DFT results

compound	symmetry	functional	remark	calculated band gap [eV]
K3La2SmTe6	C2/m	r2SCAN+rVV10	4f levels left out	1.79
RbBa$_4$Sb$_3$O	I4/mcm, no. 140	HSE06	-	1.55